Calculated properties

compound & space group & method & result \\
\hline
ScCo3Zn9 & C2/m & r²SCAN & electrons per atom (filled shells, Sc 3d) 2.2; band centre from the Fermi level (filled shells, Sc 3d) -1.93 eV; electrons per atom (filled shells, Co 3d) 8.0; band centre from the Fermi level (filled shells, Co 3d) -2.12 eV; electrons per atom (filled shells, Zn 3d) 10; band centre from the Fermi level (filled shells, Zn 3d) -7.58 eV \\
CsReCl6 & C2/c & r2SCAN+rVV10 & resistivity times mean free path along worst axis 315 ×10⁻¹⁶ Ω m²; spin polarisation of current 100 % \\
NiCu2 & Pnma & r²SCAN & electrons per atom (filled shells, Ni 3d) 9.0; band centre from the Fermi level (filled shells, Ni 3d) -1.35 eV; electrons per atom (filled shells, Cu 3d) 9.8; band centre from the Fermi level (filled shells, Cu 3d) -2.89 eV \\
Ba3SrCa2S6 & C2/m & r2SCAN+rVV10 & mean electron effective mass 0.44 electron masses \\
SrPtSb2 & P21/m & r2SCAN+rVV10 & nearest neighbours (Pt–Sb) 2.63 Å; nearest neighbours (Sr–Sb) 3.43 Å \\
La3Mn4AmO12 & Pm & r2SCAN+U & nearest neighbours (Mn–O) 1.95 Å; nearest neighbours (Am–O) 2.35 Å; nearest neighbours (La–O) 2.41 Å \\
Na2SrSnS4 & R3c & r²SCAN & nearest neighbours (Sn–S) 2.38 Å; nearest neighbours (Na–S) 2.84 Å; nearest neighbours (Sr–S) 3.00 Å \\
Nb3SnB2 & P63/mmc & r²SCAN & colour CIELAB (L*) 76; colour CIELAB (a*) -2; colour CIELAB (b*) 3; colour CIELAB (C*) 3 \\